Simulation summary

Task: estimate the r²SCAN on r²SCAN+rVV10 geometries result for a Si atom (in C6H15O6Si; bonded to 3 O, and to O of the surface) of the adsorbed product of the step O-Si(OEt)3* + O3 → O-Si(OEt)2(OCHMe-OOOH)* (earlier: Si(OEt)4 binds at O-H and loses OEt as EtOH) on α-cristobalite SiO2 (101) with silanol number α_OH = 4.9 nm⁻² (single silanols) (coverage 0.61 per nm²) (remark: the product may have lower forms).
Answer: Bader charge of Si (ground state) 3.21 e, Bader charge of Si (with the core hole, counting its charge) 3.45 e and adsorbate's gain of Bader electrons with the core hole (which overstates the charge transfer) 0.22

Task: estimate the r²SCAN on r²SCAN+rVV10 geometries result for a Si atom (bonded to 2 Si and 2 Ti of the surface) of reacted SiI4 (split into Si (on Si and Ti) and 4 × I (on Ti)) on bare C54-phase TiSi2(001) (coverage 0.64 per nm²) (remark: the thin slab distorts; the surface is metastable, as it has a lower form; other products may be lower).
Answer: Bader charge of Si (ground state) -0.04 e, Bader charge of Si (with the core hole, counting its charge) -1.22 e and adsorbate's gain of Bader electrons with the core hole (which overstates the charge transfer) 2.19

Task: estimate the r²SCAN result for substitutional silicon on the aluminum site in OsAl [Pm-3m].
Answer: Bader charge of Si 1.00 e, magnetic moment of Si 0 μB, relaxation volume -2.0 Å³, shortest Si-Os distance 2.54 Å and shortest Si-Al distance 3.03 Å

Task: estimate the r²SCAN result for substitutional Si on the Ru site at the [001](110) unstable stacking fault in RuAl [Pm-3m] (remark: this method probably overstates the magnetism).
Answer: Bader charge of Si (on the site nearest the fault plane) -0.63 e, distance from Si to its nearest atom (on the site nearest the fault plane) 2.514 Å, Bader charge of Si (far from the fault) -0.87 e and distance from Si to its nearest atom (far from the fault) 2.696 Å

Task: estimate the r²SCAN on r²SCAN+rVV10 geometries result for a surface Si atom (bonded to H, Si and 2 Ge; 0.5 Å below the adsorbate-free surface's top heavy atom) beside reacted AsH3 (split into AsH2 (on Si) and H (on Si)) on pristine Si0.5Ge0.5(100) with buckled dimers in a p(2×2) arrangement (coverage 0.82 per nm²) (remark: one random arrangement of the alloy; other products may be lower).
Answer: Bader charge of Si (ground state) 0.76 e and Bader charge of Si (with the core hole, counting its charge) -0.29 e

Q: What does r²SCAN on r²SCAN+rVV10 geometries give for a surface Si atom (bonded to 3 N, and to Ru of the adsorbate; 0.2 Å below the adsorbate-free surface's top heavy atom) beside intact adsorbed RuCp2 on bare β-Si3N4 (0001) surface (coverage 0.67 per nm²) (remark: the surface is metastable, as it has a lower form; partly dissociated, with a bond stretched by over 18%)?
A: The Bader charge of Si (ground state) is 2.51 e and the Bader charge of Si (with the core hole, counting its charge) is 2.12 e.

Q: What does r²SCAN on r²SCAN+rVV10 geometries give for a Si atom (in a molecule with no bond to the surface; bonded to N and 3 C) of intact adsorbed trimethyl(pyrrolidino)silane on H_fcc/Ru(0001) at θ_H = 1 (coverage 0.99 per nm²)?
A: The Bader charge of Si (ground state) is 2.87 e.

Q: What does r²SCAN on r²SCAN+rVV10 geometries give for a surface Si atom (bonded to 4 Ni and Si, and to Cl of the adsorbate; 0.1 Å above the adsorbate-free surface's top heavy atom; one of 2 alike) beside reacted WCl5 (split into Cl4W (on Ni and Si) and Cl (on Si)) on NiSi(010) (clean surface, Pnma indexing, b = shortest axis) (coverage 0.89 per nm²) (remark: the thin slab distorts; the surface is metastable, as it has a lower form; other products may be lower)?
A: The Bader charge of Si (ground state) is 0.88 e, the Bader charge of Si (with the core hole, counting its charge) is 0.10 e and the range of the initial-state Si 2p3/2 shifts over the like atoms (highest less lowest) is 0.12 eV.

Task: estimate the r²SCAN result for a silicon–vacancy defect pair (Si_{Y}–V_{Y}) in cubic Y2O3 (charge -2, on the Y site with 6 O at 2.25 to 2.33 Å, atom: Si with 4 O at 1.64 to 1.69 Å, part of the defect).
Answer: Bader charge of Si (ground state) 3.16 e

Task: estimate the r²SCAN on r²SCAN+rVV10 geometries result for a Si atom (in Br3Si; bonded to 3 Br, and to 2 O of the surface) of reacted SiBr4 (split into Br3Si (on Hf and O) and Br (on Hf)) on surface-hydroxylated m-HfO2(-111) (2.3 OH_t and 2.3 OH_br per nm²) (coverage 0.76 per nm²) (remark: other products may be lower).
Answer: Bader charge of Si (ground state) 2.82 e, Bader charge of Si (with the core hole, counting its charge) 2.10 e and adsorbate's gain of Bader electrons with the core hole (which overstates the charge transfer) 0.42

Task: estimate the r²SCAN on r²SCAN+rVV10 geometries result for a surface Si atom (bonded to O and 2 Si, and to I of the adsorbate; 0.8 Å below the adsorbate-free surface's top heavy atom) beside reacted HI (split into I (on Si) and H (on Si)) on Si(100)-(2×1) with one OH and one H coadsorbed on each dimer in a non-alternating arrangement along the row (coverage 0.85 per nm²) (remark: the surface is metastable, as it has a lower form; other products may be lower).
Answer: Bader charge of Si (ground state) 1.21 e and Bader charge of Si (with the core hole, counting its charge) 0.34 e

Task: estimate the r²SCAN result for a chlorine–gallium defect pair (Cl_{C}–Ga_{Si}) in 4H-SiC (4H polytype, charge -2, on the C site with 4 Si at 1.88 to 1.90 Å and the Si site with 4 C at 1.88 to 1.89 Å, atom: Si with 3 C at 1.85 to 1.86 Å and 3 Si at 2.48 to 2.49 Å, 2.6 Å from the defect).
Answer: Bader charge of Si (ground state) 1.90 e and change in the Bader charge of Si (from the perfect crystal) -0.86 e

Task: estimate the r²SCAN result for a fluorine–nitrogen defect pair (F_{O}–N_{O}) in hafnon (HfSiO4) (charge 0, atom: Si with 1 N at 1.62 Å, 2 O at 1.62 Å and 1 F at 1.72 Å, 1.6 Å from the defect).
Answer: Bader charge of Si (ground state) 3.13 e and change in the Bader charge of Si (from the perfect crystal) -0.06 e

Q: What does r²SCAN on r²SCAN+rVV10 geometries give for a Si atom (in C4H10NSi; bonded to N and 2 C, and to 2 Ti of the surface) of reacted SiMe2(NMe2)2 (split into C4H10NSi (on Ti), 2 × H (on Ti) and C2H6N (on Ti)) on pristine Ti(0001) (coverage 0.84 per nm²) (remark: other products may be lower)?
A: The Bader charge of Si (ground state) is 1.67 e, the Bader charge of Si (with the core hole, counting its charge) is 0.99 e and the adsorbate's gain of Bader electrons with the core hole (which overstates the charge transfer) is 0.81.

Task: estimate the r²SCAN result for silicon diffusing by the vacancy mechanism in ScAl [Pm-3m] (on Al's site, paired with a vacancy of Al).
Answer: Bader charge of Si (in the lowest state) -2.08 e, magnetic moment of Si (in the lowest state) 0 μB, relaxation volume (in the lowest state) -7.5 Å³, shortest Si-Sc distance (in the lowest state) 2.81 Å and shortest Si-Al distance (in the lowest state) 3.43 Å

Task: estimate the r²SCAN on r²SCAN+rVV10 geometries result for a Si atom (in C4H13N2Si; bonded to H and 2 N, and to O of the surface) of the adsorbed product of the step O-H* + SiH(NMe2)3 → O-SiH(NMe2)2* + HNMe2 on Ge(100)-(2×1) with one OH and one H coadsorbed on each dimer in a non-alternating arrangement along the row (coverage 0.78 per nm²) (remark: the product may have lower forms).
Answer: Bader charge of Si (ground state) 3.01 e, Bader charge of Si (with the core hole, counting its charge) 2.86 e and adsorbate's gain of Bader electrons with the core hole (which overstates the charge transfer) 0.27